Simulation summary

## AlN(0001), with NH2 on three in four of the top Al atoms and NH3 on the rest, reaction Hacac → C5H7O2* + H* (Hacac = acetylacetone (enol)), 1.00 nm² cell
HSE06-D3(BJ)//r2SCAN+rVV10 results
remark: r2SCAN+rVV10 missed its lab check on barriers; from a constrained structure, not a true saddle; the polar slab has an unscreened field
ΔE‡ (from the adsorbed state): 0.57 eV
apparent barrier (transition state vs. separated reactants): 0.00 eV

## gaseous Mo(CO)4(OH2), name: aquatetracarbonylmolybdenum
ωB97X-D3(BJ) results
E_ZPE: 1.598 eV

## a-Al₂O₃ (7.2 OH/nm²), reaction [C6H6N]* + Ru(EtCp)2 → EtCp* + [C6H6N]Ru(EtCp) (Ru(EtCp)2 = bis(ethylcyclopentadienyl)ruthenium) at a full inhibitor layer of aniline (bound by aniline + OH* → C6H6N* + H2O; 4.5 per nm²), 1.11 nm² slab cell, gas phase at 10 Pa
transition-state theory on r2SCAN+rVV10 results
remark: not checked against measurements; a surface atom is drawn up, over an unknown barrier; an inhibitor lifts off the surface, over an unknown barrier; from a constrained structure, not a true saddle; one patch of a glass that a learned potential made; the slab has a lower form; with estimated vibrations
activation energy for reaction out of the adsorbed state from the Arrhenius equation at 250 °C: 6.11 eV
log10(A / s⁻¹) for the reaction from the adsorbed state at 250 °C: 11.9
log10(k/s⁻¹) from the adsorbed state at 250 °C: -47.0
base-10 logarithm of the reactive sticking coefficient, 250 °C: -59.8

## clean (111) surface of copper, Cl atom (bonded to 3 Cu of the surface) of reacted SiHCl3 (split into Cl2HSi (on Cu) and Cl (on Cu)), coverage 1.14 × 10¹⁴ cm⁻²
r2SCAN on r2SCAN+rVV10 geometries results
remark: other products may be lower
ground-state partial charge on Cl from Bader analysis: -0.54 e
Bader charge of Cl with the core hole (hole charge included): -0.03 e
change in adsorbate Bader electron population from the ground state to the core-hole state (overestimates electron transfer): 0.56

## non-crystalline In-Ga oxide of metal composition In:Ga = 1:1, O atom (bonded to 1 In and 2 Ga; to 2 In and 2 Ga without the defect; 1.88 Å from the defect) at interstitial H (charge -1; as a hydroxyl; nearest metals In at 2.4 Å, In at 2.5 Å, Ga at 2.8 Å, In at 2.9 Å and In at 3.0 Å)
HSE06 on r2SCAN geometries results
remark: such values missed their lab check; a learned potential made the glass; it may ionize in a larger cell; metals trap two of the electrons, and in HSE06 such forms are almost never as stable as charge +1; includes a lasting rearrangement of the glass
¹⁷O QCC (C_Q): -2.49 MHz

## alpha-quartz SiO2 (space group P3221), interstitial Au, in its lowest form at each charge
hybrid DFT (HSE06) results
remark: energies and stresses disagree on it; not checked against measurements
relaxation volume in charge state +2 with the Fermi level at the valence band maximum: 9.4 Å^3
relaxation volume (charge state +2, electron reservoir at the CBM): 43.1 Å^3

## anti-Th3P4-type La₄Sb₃, DFT-r2SCAN optimised crystal structure
PBEsol + Boltzmann transport with a constant mean free path results
remark: the same calculation in r2SCAN missed its lab check; without dispersion, so weakly bound layers or chains may lie too far apart; the mean Hall coefficient's sign depends on the scattering that is assumed
weak-field ordinary Hall coefficient at 295 K: -1.63 ×10⁻¹⁰ m³/C

## β-Ga₂O₃, v_Ga, on Ga bonded to 4 O at 1.84 Å on average, magnetization 2 μB per cell at charge -1 and 1 μB per cell at charge -2, not the lowest-energy form at charge -2
HISS + one-dimensional multiphonon theory with HSE06 coupling results
remark: one charge is never the lowest (negative U); from an extrapolated curve; such values missed their lab check badly, and real capture can be far faster
electron capture cross section by direct multiphonon emission at 300 K for the defect in charge state -1: 1.1e-19 cm²

## dimer-reconstructed Si(100)-(2×1) surface, each dimer atom capped by one H, after uptake of 0.8 HCl nm⁻², cell area 1.18 nm²
r2SCAN+rVV10 results
remark: a rebuilt layer, which a real surface needn't reach; from a provisional projection
mean ICOHP in the starting surface of the silicon–silicon back bonds that remain intact, surface Si subsequently bonded to 1 added Cl: -5.35 eV
final-state average ICOHP of the unbroken back bonds to Si of surface Si atoms having 1 added Cl neighbors: -5.32 eV

## amorphous In-Ga-Zn-O (In:Ga:Zn = 2:1:1), In atom (bonded to 5 O and 1 H; to 5 O without the defect; 1.96 Å from the defect) at interstitial H (charge -1; as H on metal; nearest metals Zn at 1.7 Å, In at 2.0 Å, Ga at 2.7 Å, In at 3.2 Å and In at 3.3 Å)
DFT (r2SCAN) results
remark: not checked against measurements; a learned potential made the glass; usually not the lowest form at this charge; without the cell's charged background, about 0.2 eV higher per unit of positive charge; with the core hole its sign may differ
ΔEB(In 1s, initial state) with respect to the pristine-film In average: 0.17 eV
initial-state chemical shift of the In 1s XPS binding energy from the same atom's defect-free value: -0.17 eV

## zinc-blende GeSi (space group F-43m), Co_Si, chemically ordered alloy, most stable configuration at every charge state
DD-r2SCAN results
remark: not checked against measurements
lowest principal value of the elastic dipole tensor for q = -1, EF = E_VBM (positive = expansive): -5.3 eV
middle principal elastic dipole moment at charge -1, Fermi level at VBM (sign convention: positive expands the crystal): 1.5 eV
largest principal value of the elastic dipole tensor in charge state -1 with the Fermi level at the VBM (positive for lattice expansion): 1.5 eV

## InAs (F-43m) with Se on 3.12% of the As sites (5.6×10²⁰ cm⁻³), periodic array of neutral dopants, at the undoped r2SCAN+rVV10 lattice, no spin-orbit coupling
LAK on r2SCAN geometries results
remark: not checked against measurements; the sampled k-points may miss some valleys
Fermi energy measured from the bottom of the conduction band: 1.190 eV

## Os (space group P63/mmc), dissolved Cu
PBEsol on r2SCAN geometries results
remark: the same calculation in r2SCAN missed its lab check on differences between solutes
Q_vac (equilibrium, from the most stable site): 6.04 eV

## clean (100)-oriented TiN surface, surface Ti atom (bonded to 5 N, and to O of the adsorbate; 0.1 Å above the adsorbate-free surface's top heavy atom; one of 2 alike) beside the adsorbed product of the step MoO2Cl* → MoO2* + Cl* (earlier: MoO2Cl2 dissociates at its bond to Cl), coverage 0.86 × 10¹⁴ cm⁻²
RPBE ΔSCF on r2SCAN+rVV10 geometries results
remark: its lab check passed, but had no case like this; its calibration, in a metal, may not carry over; the product may have lower forms
Ti 2p3/2 core-level binding energy (CLBE, Fermi-level reference, aligned to one measured peak): 455.15 eV

## B-O₅Ta₂, Cu_Ta
hybrid DFT (HSE06) results
remark: less sure for a partly filled d or f shell; a charge may not be stable; the carriers may be the host's own; the host's gap is unsure; this method missed its lab check
trap level Et − Ev (4+/3+): 0.41 eV
trap depth Ec − Et (4+/3+): 4.35 eV

## gaseous BiI3, from the crystal with space group R-3, 2 formula units per primitive cell
rev-vdW-DF2 results
electric dipole moment: 2.45 D
smallest harmonic vibrational wavenumber ν̃_min: 44 cm^-1

## CH₂CHC(O)CHC* → CHCHC(O)CHC* + H* on Ru(0001)
RPBE//rev-vdW-DF2 results
activation energy from the adsorbed reactant: 0.53 eV

## the reaction MoH2* + H* → MoH* + H2* on Si-terminated hexagonal MoSi2(10-11)
harmonic transition-state theory on r2SCAN+rVV10//rev-vdW-DF2 results
remark: the same calculation in rev-vdW-DF2 missed its lab check on barriers; the surface itself rearranges; an adsorbed atom has sunk below the surface; the saddle is only one stage's, and another may be higher; DFT didn't follow the whole path
log10(kf/s⁻¹) at 200 °C, per site at unit coverages: 3.3
log10(kf/s⁻¹) at 300 °C, per site at unit coverages: 5.2
log10(kf/s⁻¹) at 400 °C, per site at unit coverages: 6.4

## α-Ti (space group P63/mmc), Cd on Ti's site
DFT-PBEsol results
remark: this method missed its lab check
change in defect formation energy at -1.5% volumetric strain under hydrostatic deformation: 28 meV
change in defect formation energy at +1.5% volumetric strain under hydrostatic deformation: -27 meV
strain-induced change in formation energy, (001) biaxial strain of -2%: -3 meV
strain-induced change in formation energy, (001) biaxial strain of +2%: 18 meV
change in defect formation energy at -1% strain under uniaxial stress along [100]: -1 meV
change in defect formation energy at +1% strain under uniaxial stress along [100]: 3 meV

## CuCl2(001), reaction Cu* + 2 Cl* → Cu vacancy + CuCl2(g) at a top Cu atom (originally bonded to 4 Cl), 1.67 nm² cell
rev-vdW-DF2//r2SCAN+rVV10 results
remark: not checked against measurements; a lower magnetic state may exist; its electronic state is in doubt
desorption energy (E_des) of the etch product: 2.79 eV

## OH on Te's site in free-standing monolayer 2H-MoTe2
r2SCAN+rVV10 results
stable defect charge q (EF = midgap): 1 e

## the gas-phase ion-pair formation e⁻ + POCl → PCl⁺ + O⁻ + e⁻
ωB97M-V//ωB97X-D3(BJ) results
remark: not checked against measurements
reaction threshold energy from thermochemistry at 0 K: 14.18 eV

## gas-phase EI fragmentation ZrCl(OH)₂ + e⁻ → [Zr(OH)₂]⁺ + Cl + 2e⁻
ωB97M-V//ωB97X-D3(BJ) results
remark: not checked against measurements
reaction threshold energy from thermochemistry at 0 K: 11.56 eV

## gas-phase reaction Ta(nBu)Cl4 → TaHCl4 + C4H8, C4H8: 1-butene
r2SCAN-D4//PBE0-D3(BJ) results
remark: not checked against measurements
ΔrH(298 K): 118.4 kJ mol⁻¹

## MoSCl + Cl⁻ channel of DEA to gaseous MoSCl₂
B2GP-PLYP-D3(BJ)//ωB97X-D3(BJ) results
remark: not checked against measurements; spin-contaminated
reaction threshold energy from thermochemistry at 0 K: 0.71 eV

## tetragonal GeO₂, v_O, lowest-energy structure taken separately for each charge
hybrid DFT (HSE06) results
remark: not checked against measurements
ΔEf (q = 0) at a hydrostatic volume change ΔV/V0 = -1.5%: 42 meV
ΔEf (q = 0) at a hydrostatic volume change ΔV/V0 = +1.5%: -59 meV
change in defect formation energy at -2% biaxial strain in the (001) plane for charge state 0: 171 meV
change in defect formation energy at +2% biaxial strain in the (001) plane for charge state 0: -308 meV
formation energy relative to the unstrained crystal at -1% strain under [100] uniaxial stress, defect charge 0: 33 meV
formation energy relative to the unstrained crystal at +1% strain under [100] uniaxial stress, defect charge 0: -39 meV

## 4H-CSi, nearest-neighbor Cᵢ–Fᵢ pair, 4H polytype, charge -2, spin 1/2, about Cs symmetry, nucleus: Si with 5 C at 1.86 to 1.95 Å, 1.87 Å from the atom with the most spin
DD-PBE0 on HSE06 geometries results
atomic spin population (Voronoi partitioning): 0.002 electrons

## interfacial Si at coincident Mo(110)/w-AlN(000-1) (N-terminated), interfacial solute density of one atom per 0.84 nm², 6:5 surface cells in coincidence at 19.5°, AlN side strained by 1.4% and -0.6%
DFT (r2SCAN) results
remark: not checked against measurements; an idealized interface, with no sites tried inside the AlN
fracture-surface segregation energy of a solute in Mo, from a bulk substitutional site to the Mo fracture surface, negative if bound: -1.19 eV

## bare platinum(111), reaction MoOF4 → MoOF3* + F*, 1.07 nm² slab cell, gas phase at 10 Pa
transition-state theory on r2SCAN+rVV10 results
remark: this method missed its lab check on sticking probabilities; its electronic state is in doubt; the product can fall back, so it assumes a further step that takes 1 s; the product is barely a minimum
lg(r_net / s⁻¹) per site, competing pathways excluded, T = 150 °C: -13.4
lg(r_net / s⁻¹) per site, competing pathways excluded, T = 250 °C: -13.1
lg(r_net / s⁻¹) per site, competing pathways excluded, T = 350 °C: -12.9
lg(r_net / s⁻¹) per site, competing pathways excluded, T = 450 °C: -12.8

## gas-phase reaction SbH2(iBu) → SbH + isobutane
ωB97M(2)//PBE0-D3(BJ) results
remark: not checked against measurements
ΔrH(298 K): 67.0 kJ mol⁻¹

## a-Si₃N₄ with 4.3 NH₂/nm² and 4.3 NH/nm², reaction N-H* + Ru(EtCp)(dmpd) → N-Ru(dmpd)* + EtCpH (Ru(EtCp)(dmpd) = (2,4-dimethylpentadienyl)(ethylcyclopentadienyl)ruthenium) at a full inhibitor layer of butanal (bound by butanal → C4H8O*; 0.9 per nm²), 1.16 nm² slab cell, gas phase at 10 Pa
transition-state theory on rev-vdW-DF2//r2SCAN+rVV10 results
remark: not checked against measurements; crowded by its periodic images; its edge-sharing tetrahedra may be unusually reactive; one patch of a glass that a learned potential made; the product can fall back, so it assumes a further step that takes 1 s; the slab has a lower form; with estimated vibrations
lg(r_net / s⁻¹) per site, competing pathways excluded, T = 150 °C: -21.3
lg(r_net / s⁻¹) per site, competing pathways excluded, T = 250 °C: -17.7
lg(r_net / s⁻¹) per site, competing pathways excluded, T = 350 °C: -14.9

## Mo(110) with half a monolayer of O adsorbed at three-fold hollows in a (2×1) pattern, C atom (bonded to 3 H and In; C-In 2.22 Å) of intact adsorbed InMe3, coverage 0.89 × 10¹⁴ cm⁻²
r2SCAN+rVV10 results
remark: at best metastable, as a reacted form is lower
smallest bond length d(C–H): 1.09 Å
longest C–H bond: 1.12 Å
height along the surface normal, measured from the adsorbate-free slab's topmost heavy atom: 1.9 Å